Simulation summary

| formula | symmetry | system | method | remark | result |
|---|---|---|---|---|---|
| Pd₃Y₂Zn | P4/mmm | +2% biaxial strain parallel to (001), zero out-of-plane strain | HSE06 | doubtful: the k-mesh, or the interpolation on it, may be too coarse | mean density of states in a window of roughly ±0.2 eV centred on EF 0.499 states/eV per atom; strain energy 9.266 meV atom⁻¹; average in-plane normal stress (+ tensile, − compressive) 3.757 GPa |
| Sn₂PdPt₃Y₂ | P3m1 | in the unit cell of Y₂Pt₃PdGa₂ | r2SCAN+SOC | - | mean density of states in a window of roughly ±0.2 eV centred on EF 0.386 states/eV per atom |
| InSr | Cmcm | - | HSE06 | - | mean density of states in a window of roughly ±0.2 eV centred on EF 0.443 states/eV per atom; mean Fermi speed 5.796 10⁵ m/s; shear modulus (VRH average) 19.04 GPa; Young's modulus E in the Hill approximation 46.39 GPa; total-energy difference E − E_R3̄m -102.0 meV atom⁻¹; VRH Poisson's ratio 0.218 |
| PtAu | R-3m | - | WC | - | mean density of states in a window of roughly ±0.2 eV centred on EF 0.611 states/eV per atom; mean Fermi speed 6.288 10⁵ m/s |
| CuCo₃TiTa | R3m | +0.8% uniaxial strain parallel to [0001] | HSE06 | - | mean density of states in a window of roughly ±0.2 eV centred on EF 0.603 states/eV per atom; strain energy 0.813 meV atom⁻¹; tension-positive uniaxial stress 2.517 GPa |
| AlIr₃WMo₂Ge₂ | Pm | - | HISS | - | mean density of states in a window of roughly ±0.2 eV centred on EF 0.472 states/eV per atom |
| Ir₂Ti₄Si₃Ge | Amm2 | - | PBEsol | - | mean density of states in a window of roughly ±0.2 eV centred on EF 0.540 states/eV per atom |
| GaCu₂RhSc₄ | R3̄m | - | vdW-DF3-opt2 | - | mean density of states in a window of roughly ±0.2 eV centred on EF 0.656 states/eV per atom |